DFT results

crystal; case; functional; result
germanium-I; magnesium in an interstitial position (Mg_i), charge state +2; DFT (r2SCAN); "Mg–Ge interatomic distance (4 closest Ge neighbours) 2.60 angstrom; longitudinal force constant ΦL(Mg–Ge) for the 4 Ge atoms nearest to Mg 4.1 eV/Å²; Mg–Ge distance (5th to 10th nearest Ge atoms) 2.90 angstrom; radial spring constant between magnesium and the 5th to 10th closest germanium atoms 1.6 eV/Å²"
zinc-blende Ge0.5Si0.5; magnesium atom occupying a silicon lattice site (MgSi), ordered cell, defect charge -2; DFT-PBEsol; "Mg–Ge interatomic distance (4 closest Ge neighbours) 2.49 angstrom; longitudinal force constant ΦL(Mg–Ge) for the 4 Ge atoms nearest to Mg 6.3 eV/Å²"